First-principles data

orthorhombic FOSb in Pnma, #62 by HSE06 -> computed band gap of the monolayer 4.48 eV
monoclinic At2BrGd in C2/m, #12 by HSE06 -> computed band gap of the monolayer 3.61 eV
monoclinic AsMgS3 in C2/m, #12 by HSE06 -> computed band gap of the monolayer 3.33 eV
monoclinic Br2MnO2Sn2 in C2/m, #12 by HSE06 -> computed band gap of the monolayer 3.19 eV
trigonal NiPtCl6 (nickel platinum chloride) in P-31c, #163 by HSE06 -> computed band gap of the monolayer 3.46 eV
BiTe2 in C2/m by HSE06 -> computed band gap of the monolayer 1.18 eV
CoSb2O3Cl2 in P-1 by r²SCAN+U+rVV10 -> computed band gap of the monolayer 3.27 eV, computed monolayer bandgap with SOC 3.23 eV
orthorhombic NO4Y in Pcca, #54 by HSE06 -> computed band gap of the monolayer 4.76 eV
monoclinic C4H3CuI2N2 in P2_1/c, #14 by HSE06 -> computed band gap of the monolayer 1.48 eV
orthorhombic AlGeI in Cmcm, #63 by HSE06 -> computed band gap of the monolayer 1.08 eV
GeAsP in C2 by HSE06 -> computed band gap of the monolayer 2.50 eV
Gd2PbAt2 in P-3m1 by HSE06 -> computed band gap of the monolayer 0.43 eV
monoclinic CaO4Sb2 in C2/m, #12 by HSE06 -> computed band gap of the monolayer 4.15 eV
rhombohedral Ge2MnSe4 in R-3m, #166 by r²SCAN+rVV10 -> computed band gap of the monolayer 0.00 eV
C10H14MnO9 in P-1 by HSE06 -> computed band gap of the monolayer 4.50 eV
orthorhombic AgF5Se in Pnma, #62 by HSE06 -> computed band gap of the monolayer 5.09 eV
monoclinic C6H6BrCuNO4 in P2_1/c, #14 by HSE06 -> computed band gap of the monolayer 3.40 eV
trigonal AgInP2Se6 in P-31c, #163 by r²SCAN+rVV10 -> computed band gap of the monolayer 1.33 eV, computed minimum direct band gap of the monolayer 1.54 eV
CdSb2F12 in P-1 by HSE06 -> computed band gap of the monolayer 6.72 eV
NaMg2(SO3)2(OH)·H2O in P-1 by r²SCAN+rVV10 -> computed band gap of the monolayer 4.92 eV
hexagonal MoTe2 (molybdenum telluride) in P-6m2, #187 by HSE06 -> computed band gap of the monolayer 1.52 eV
monoclinic PaSnBr6 (protactinium tin bromide) in C2/m, #12 by HSE06 -> computed band gap of the monolayer 3.12 eV
monoclinic SrHg2Cl6 (strontium mercury chloride) in C2/m, #12 by HSE06 -> computed band gap of the monolayer 3.52 eV
trigonal Mn2SSe3 in P-3m1, #164 by HSE06 -> computed band gap of the monolayer 0.00 eV